Computed values

According to r2SCAN with HSE06's shift, non-crystalline Si–Al–Zr–O (20.6 at.% Si, 13.1 at.% Al, 1.8 at.% Zr and 64.5 at.% O) (remark: a learned potential made the glass) has a calculated optical gap E_opt from Tauc extrapolation of 5.83 eV and an index of refraction at 633 nm of 1.576.

According to a learned potential, non-crystalline Si–Al–O–N (23.8 at.% Si, 14 at.% Al, 49.1 at.% O and 13.1 at.% N) has a mass density of 2.625 g cm⁻³, an atomic number density of 78.42 atoms/nm³ and an average cation coordination number of 4.094.

At the r2SCAN+rVV10 level, non-crystalline Hf–Ta–Si–Al–O (19.3 at.% Hf, 6.6 at.% Ta, 3.6 at.% Si, 3.3 at.% Al and 67.2 at.% O) (remark: a learned potential made the glass) shows a mass density of 7.786 g cm⁻³, a tensile modulus of 127 GPa, an average cation coordination number of 5.77, an average nearest-neighbor bond length of 2.019 angstrom and an E_form of -3.43 eV/atom.

At the r2SCAN level, amorphous Si75Y17Ca8 oxynitride with 75% N (remark: a learned potential made the glass) shows a static dielectric constant of 10.3.

According to r2SCAN with HSE06's shift, amorphous Hf42Si34Al24 oxide (remark: a learned potential made the glass) has a calculated optical gap E_opt from Tauc extrapolation of 6.02 eV and an index of refraction at 633 nm of 1.775.

According to r2SCAN with HSE06's shift, non-crystalline Zr–Ti–O (29.7 at.% Zr, 3.7 at.% Ti and 66.7 at.% O) (remark: a learned potential made the glass) has a calculated optical gap E_opt from Tauc extrapolation of 4.42 eV and an index of refraction at 633 nm of 2.232.

According to r2SCAN, amorphous Zn68Sn25In7 oxide (remark: a learned potential made the glass) has a static dielectric constant of 14.4.

According to r2SCAN, non-crystalline La–Si–Te–O (22.2 at.% La, 12.2 at.% Si, 2.6 at.% Te and 63 at.% O) (remark: a learned potential made the glass) has a static dielectric constant of 17.4.

At the r2SCAN with HSE06's shift level, non-crystalline GeSbSe (atomic ratio Ge:Sb:Se = 16:23:61) (remark: a learned potential made the glass) shows an index of refraction at 1550 nm of 2.895.

At the a learned potential level, non-crystalline Si–Ta–O (23.6 at.% Si, 8.3 at.% Ta and 68.1 at.% O) shows a mass density of 3.433 g cm⁻³, an atomic number density of 63.49 atoms/nm³ and an average cation coordination number of 4.291.

At the r2SCAN with HSE06's shift level, non-crystalline Al–Zr–O (29 at.% Al, 9.2 at.% Zr and 61.8 at.% O) (remark: a learned potential made the glass) shows a calculated optical gap E_opt from Tauc extrapolation of 5.56 eV and an index of refraction at 633 nm of 1.822.

According to r2SCAN with HSE06's shift, non-crystalline Pb–Bi–Si–La–O (14.5 at.% Pb, 12 at.% Bi, 7.9 at.% Si, 7 at.% La and 58.7 at.% O) (remark: a learned potential made the glass) has a calculated optical gap E_opt from Tauc extrapolation of 3.31 eV and an index of refraction at 633 nm of 2.207.

According to r2SCAN with HSE06's shift, non-crystalline GeSiTeSe (atomic ratio Ge:Si:Te:Se = 7:9:62:22) (remark: a learned potential made the glass; this method failed a lab check: Tauc gap, between like materials) has a calculated optical gap E_opt from Tauc extrapolation of 0.805 eV.

At the r2SCAN level, amorphous Si34N29C28H9 at 2.686 g/cm³ (remark: a learned potential made the glass) shows a static dielectric constant of 9.74.

At the r2SCAN level, non-crystalline Ta–Ti–Nb–O (22.5 at.% Ta, 5 at.% Ti, 1.8 at.% Nb and 70.7 at.% O) (remark: a learned potential made the glass) shows a static dielectric constant of 18.7.

At the HSE06 level, non-crystalline GeTe (atomic ratio Ge:Te = 37:63) (remark: a learned potential made the glass) shows a calculated bandgap without tail states of 1.20 eV.

At the r2SCAN with HSE06's shift level, non-crystalline GeAsSe (atomic ratio Ge:As:Se = 24:8:68) (remark: a learned potential made the glass; this method failed a lab check: Tauc gap, between like materials) shows a calculated optical gap E_opt from Tauc extrapolation of 1.73 eV.

At the r2SCAN+rVV10 level, non-crystalline GeSiSbTe (atomic ratio Ge:Si:Sb:Te = 6:23:6:65) (remark: a learned potential made the glass) shows a mass density of 4.752 g cm⁻³, a tensile modulus of 18.8 GPa, an average coordination number Z of 2.67, an average nearest-neighbor bond length of 2.605 angstrom and an E_form of 0.0222 eV/atom.

At the r2SCAN+rVV10 level, non-crystalline BCN (atomic ratio B:C:N = 78:15:7, 2.372 g/cm3) (remark: a learned potential made the glass) shows a tensile modulus of 335 GPa, an average coordination number Z of 4.96, an average nearest-neighbor bond length of 1.725 angstrom, an E_form of 0.0961 eV/atom and a pressure (p) of -5.2 GPa.

According to r2SCAN, amorphous Zr57Ir26Ta17 (remark: a learned potential made the glass) has a mass density of 10.97 g cm⁻³, an average coordination number Z of 12.4, an average nearest-neighbor bond length of 3.063 angstrom and an E_form of -0.415 eV/atom.

According to r2SCAN with HSE06's shift, non-crystalline Ga–Sn–Zr–Zn–O (13.7 at.% Ga, 11.1 at.% Sn, 8.1 at.% Zr, 4.1 at.% Zn and 63 at.% O) (remark: a learned potential made the glass) has an index of refraction at 633 nm of 2.021.

According to r2SCAN+rVV10, non-crystalline Si–Al–O–N (26.5 at.% Si, 15.5 at.% Al, 21.5 at.% O and 36.5 at.% N) (remark: a learned potential made the glass) has a mass density of 3.011 g cm⁻³, a tensile modulus of 206 GPa, an average cation coordination number of 4.14, an average nearest-neighbor bond length of 1.771 angstrom and an E_form of -1.80 eV/atom.

According to r2SCAN with HSE06's shift, non-crystalline Si5As2Te3 (remark: a learned potential made the glass; this method failed a lab check: Tauc gap, between like materials) has a calculated optical gap E_opt from Tauc extrapolation of 1.09 eV.

At the r2SCAN with HSE06's shift level, non-crystalline In–Sn–Ga–O (14.5 at.% In, 14.5 at.% Sn, 8.2 at.% Ga and 62.9 at.% O) (remark: a learned potential made the glass) shows an index of refraction at 633 nm of 2.060.

According to r2SCAN+rVV10, non-crystalline SiN0.163 (2.246 g/cm3) (remark: a learned potential made the glass) has a tensile modulus of 119 GPa, an average nearest-neighbor bond length of 2.253 angstrom, an E_form of 0.0279 eV/atom and a pressure (p) of -3.7 GPa.

At the r2SCAN level, a-CoB (atomic ratio Co:B = 86:14) (remark: a learned potential made the glass) shows a mass density of 8.555 g cm⁻³, an average coordination number Z of 12.3, an average nearest-neighbor bond length of 2.433 angstrom and an E_form of 0.0678 eV/atom.

At the a learned potential level, non-crystalline AsSeS (atomic ratio As:Se:S = 40:10.2:49.8) shows a mass density of 3.202 g cm⁻³, an atomic number density of 35.72 atoms/nm³ and a MCN of 2.404.

At the r2SCAN with HSE06's shift level, amorphous Zn40In33Sn17Zr10 oxide (remark: a learned potential made the glass) shows an index of refraction at 633 nm of 2.076.

At the r2SCAN+rVV10 level, non-crystalline GeAsTeSe (atomic ratio Ge:As:Te:Se = 17:30:17:36) (remark: a learned potential made the glass) shows a mass density of 4.649 g cm⁻³, a tensile modulus of 18.7 GPa, an average coordination number Z of 2.65, an average nearest-neighbor bond length of 2.482 angstrom and an E_form of -0.0398 eV/atom.

According to r2SCAN, non-crystalline AsSe (atomic ratio As:Se = 48:52) (remark: a learned potential made the glass) has a static dielectric constant of 11.9.

At the r2SCAN+rVV10 level, non-crystalline Si–La–Zr–O (24 at.% Si, 8.7 at.% La, 2.1 at.% Zr and 65.2 at.% O) (remark: a learned potential made the glass) shows a mass density of 3.615 g cm⁻³, a tensile modulus of 68.4 GPa, an average cation coordination number of 4.86, an average nearest-neighbor bond length of 1.985 angstrom and an E_form of -3.21 eV/atom.

At the r2SCAN with HSE06's shift level, amorphous Si60Ca40 oxynitride with 48% N (remark: a learned potential made the glass) shows a calculated optical gap E_opt from Tauc extrapolation of 4.80 eV and an index of refraction at 633 nm of 1.837.